First-principles data

| Crystal | Space group | Functional | Remark | ΔHf [eV per atom] |
|---|---|---|---|---|
| Pt-Ti compound PtTi | C2/m, #12 | HSE | doubtful: it includes the strain energy of another functional's geometry | -0.94 |